Computed values

Calculations on C3Si7 (I-4m2) with PBEsol yield an enthalpy of formation of 0.74 eV atom⁻¹. With MACE-MPA-0 (machine-learned potential), we obtain for CdSrO2 (P4/mmm) an enthalpy of formation of -1.98 eV atom⁻¹.